Computed values

rev-vdW-DF2 predicts that the surface reaction Ru(CH2CHCHCH2)(ads) + O(ads) → Ru(CH2CHCCH2)(ads) + OH(ads) on Ru(10-15) (remark: this method puts whole depositions too far uphill) has an energy of reaction with all species adsorbed separately of 0.53 eV.

r2SCAN+rVV10//rev-vdW-DF2 gives the reaction MoO2(acac)2* + O* → MoO2(acac)* + CH3C(O)2CHC(CH3)O* on Mo(321) (acac: acetylacetonate) (remark: this method puts whole depositions too far uphill) an energy of reaction with all species adsorbed separately of -1.16 eV.